First-principles data

* lithium superoxide (LiO2) (Cccm): DFT-r2SCAN net spin moment 0.00 Bohr magnetons per atom